compound & symmetry & method & Y orbital moment for magnetization along the a axis [μB] & Fe orbital moment for magnetization along the a axis [μB] \\
\hline
YFe$_{4}$In & F$\bar{4}$3m & r2SCAN + spin-orbit coupling & -0.005 & 0.043 \\